Simulation summary

When Pt2Ni [I4/mmm] is calculated with rVV10 (remark: doubtful), the magnetocrystalline anisotropy energy E_MCA (positive favors an easy axis) is -0.263 meV atom⁻¹ and the uniaxial magnetocrystalline anisotropy constant K_u (positive for easy axis) is -2.893 MJ/m³.